First-principles data

Calculations on an O atom (bonded to 2 In and 1 Ga; 2.50 Å from the defect) at an O vacancy (charge 0; the missing O was bonded to 2 In and 1 Ga; nearest metals Ga at 1.6 Å, In at 1.8 Å, In at 2.4 Å, Ga at 3.4 Å and In at 3.6 Å) in low-density a-InGaZnO4 model with ρ = 4.75 g·cm⁻³ with DFT (r2SCAN) (remark: not checked against measurements; a learned potential made the glass; with the core hole its sign may differ) yield a ΔEB(O 1s, initial state) with respect to the pristine-film O average of 0.38 eV and a ΔEB(O 1s, initial state) with respect to the same site in the defect-free cell of 0.31 eV.